trigonal SnSi7 (space group P3m1)
functional: HSE06
remark: doubtful
calculated energy gap: 0.26 eV

rhombohedral Pt2Ag3 (space group R-3m)
functional: HSE06
density of electronic states g(E) within roughly 0.2 eV on either side of the Fermi level: 0.312 states/eV per atom